First-principles data

Task: estimate the ωB97M-V//ωB97X-D3(BJ) result for Cl loss from TaCl2Br2⁺ to give TaClBr2⁺ in the gas phase (remark: not checked against measurements).
Answer: energy of dissociation at 0 K 4.70 eV

Q: What does ωB97M-V//ωB97X-D3(BJ) give for cleavage of free SbH3⁺ into SbH2 and H with the charge retained on the H fragment (remark: not checked against measurements)?
A: The energy of dissociation at 0 K is 6.96 eV.